Calculated properties

## Ru(0001) (clean surface), surface Ru atom (bonded to 9 Ru, and to Mg of the adsorbate; 0.1 Å below the adsorbate-free surface's top heavy atom; one of 2 alike) beside intact adsorbed MgCp2, coverage 0.99 per nm²
r2SCAN on r2SCAN+rVV10 geometries results
remark: partly dissociated, with a bond stretched by over 18%
Bader charge on Ru in the ground state: -0.34 e
q_Bader(Ru) with the core hole (hole charge included): -0.59 e

## pristine RuAl(110), surface Ru atom (bonded to 6 Al and 4 Ru, and to C of the adsorbate; 0.1 Å above the adsorbate-free surface's top heavy atom) beside reacted SiMe3(OMe) (split into C3H9OSi (on Al and Ru) and CH3 (on Al and Ru)), coverage 1.00 per nm²
r2SCAN on r2SCAN+rVV10 geometries results
remark: other products may be lower
Bader charge on Ru in the ground state: -1.53 e
q_Bader(Ru) with the core hole (hole charge included): -1.40 e